{"formula": "GdCo3Ga2", "sg": "P6/mmm", "case": "(10-10) surface, slab: large", "xc": "r²SCAN", "adsorption energy of O by r2SCAN [eV]": -2.42}
{"formula": "FeCo5", "sg": "Cmmm", "case": "(131) slab", "xc": "r²SCAN", "adsorption energy of O by r2SCAN [eV]": -0.622}
{"formula": "Co3FeS8", "sg": "R-3", "case": "(10-11) slab", "xc": "r²SCAN", "adsorption energy of O by r2SCAN [eV]": 1.432, "adsorption energy of OOH by r2SCAN [eV]": 3.35, "adsorption energy of O less that of OOH by r2SCAN [eV]": -1.92}
{"formula": "DyNiSn4", "sg": "Cmmm", "case": "(010) slab, slab: large", "xc": "r²SCAN", "adsorption energy of O by r2SCAN [eV]": -1.74}
{"formula": "NiTe", "sg": "R-3m", "case": "(0001) slab", "xc": "r²SCAN", "adsorption energy of O by r2SCAN [eV]": 2.27, "adsorption energy of OOH by r2SCAN [eV]": 4.47, "adsorption energy of O less that of OOH by r2SCAN [eV]": -2.19}
{"formula": "ScTaOs2", "sg": "Fm-3m", "case": "(110) slab", "xc": "r²SCAN", "adsorption energy of O by r2SCAN [eV]": -2.101}
{"formula": "Y2Rh2In", "sg": "Immm", "case": "(112) surface", "xc": "r²SCAN", "adsorption energy of O by r2SCAN [eV]": -1.943}
{"formula": "Fe7Al", "sg": "I4/mmm", "case": "(100) slab, slab: large", "xc": "r²SCAN", "adsorption energy of O by r2SCAN [eV]": -1.241}
{"formula": "HfPtSi", "sg": "F-43m", "case": "(110) slab, slab: large", "xc": "r²SCAN", "adsorption energy of O by r2SCAN [eV]": -2.56}
{"formula": "Ti2CN", "sg": "R-3m", "case": "(10-14) surface", "xc": "r²SCAN", "adsorption energy of O by r2SCAN [eV]": 0.138}
{"formula": "KCu9Si4", "sg": "I4/mcm", "case": "(110) slab, slab: large", "xc": "r²SCAN", "adsorption energy of O by r2SCAN [eV]": -0.57}
{"formula": "YB12", "sg": "Fm-3m", "case": "(110) slab", "xc": "r²SCAN", "adsorption energy of O by r2SCAN [eV]": -2.458}
{"formula": "HfMoN", "sg": "P4/nmm", "case": "(001) surface", "xc": "r²SCAN", "adsorption energy of O by r2SCAN [eV]": 0.46, "adsorption energy of N by r2SCAN [eV]": 1.35, "adsorption energy of N less that of O by r2SCAN [eV]": 0.89}
{"formula": "AgBi3", "sg": "Imm2", "case": "(010) slab", "xc": "r²SCAN", "adsorption energy of O by r2SCAN [eV]": 1.088, "adsorption energy of OOH by r2SCAN [eV]": 3.77, "adsorption energy of O less that of OOH by r2SCAN [eV]": -2.68}
{"formula": "Bi2Sn3Te6", "sg": "R-3m", "case": "(0001) slab", "xc": "r²SCAN", "adsorption energy of O by r2SCAN [eV]": 1.92, "adsorption energy of S by r2SCAN [eV]": 0.92, "adsorption energy of O less that of S by r2SCAN [eV]": 1.01}
{"formula": "Fe5Ni7", "sg": "P4/mmm", "case": "(113) slab, slab: large", "xc": "r²SCAN", "adsorption energy of O by r2SCAN [eV]": -0.792}